compound, symmetry, method, result, measured
C-type La2O3, -, "HSE06, of the electrons alone, at long wavelengths", optical birefringence 0.000; optical index n 1.930, La2O3 (P-3m1): refractive index 1.89 (at 2000 nm)
TiPb3O6, #146, HSE, calculated lowest direct bandgap 2.91 eV; calculated SOC-corrected band gap 2.86 eV; D_calc 6.66 g/cm³; energy above the convex hull of competing phases 62 meV/atom, -